First-principles data

Formula & Space group & Case & Theory & Remark & Result \\
\hline
reaction 3 Ir(EtCp)(cod)(g) + 5 SiH3CH3(g) → Ir3Si5(s) + 3 cyclo[C(CHCH3)CHCHCHCH](g) + 3 CHCCCH(g) + 17/2 C2H2(g) + 23 H2(g) & - & cod: 1,5-cyclooctadiene & RPBE//rev-vdW-DF2 & this method missed its lab check, putting depositions too far uphill & E$_{elec}$(products) − E$_{elec}$(reactants) 33.20 eV; reaction free energy at 200 °C with each gas at 1 bar 8.44 eV; reaction free energy at 300 °C with each gas at 1 bar 4.22 eV; reaction free energy at 400 °C with each gas at 1 bar -0.06 eV \\
WAl12 & Im-3 & r2SCAN structure & r²SCAN with spin–orbit coupling + Boltzmann transport with a constant relaxation time & the same calculation in r2SCAN missed its lab check on Hall coefficients for a constant mean free path & initial slope dρ_H/dB of the ordinary Hall resistivity at 295 K (negative if electron-like) -4.83 ×10⁻¹⁰ m³/C \\
SiO$_{2}$ (amorphous, dried, strained and exposed Si, free OH: 1.4/nm²) & - & O atom (bonded to C and Hf; one of 2 alike) of intact adsorbed Hf(OMe)4, θ = 0.69 nm⁻² & r²SCAN ΔSCF on r²SCAN+rVV10 geometries & its lab check passed, but had no case like this; one small patch, and a learned potential made the glass; the surface is metastable, as it has a lower form; at best metastable, as a reacted form is lower & E$_{B}$(O 1s) (adsorbate-free surface E$_{vac}$ = 0, calibrated to one experimental line) 537.94 eV; O 1s core-level shift with respect to the substrate line -0.23 eV; O 1s initial-state shift vs. the substrate line 0.23 eV; final-state contribution to the O 1s core-level shift relative to the substrate peak -0.46 eV \\
gas-phase ion-pair formation e⁻ + Mn(allyl) → Mn⁺ + allyl⁻ + e⁻ & - & - & CCSD(T)//ωB97X-D3(BJ) & not checked against measurements & thermochemical threshold at 0 K 8.03 eV \\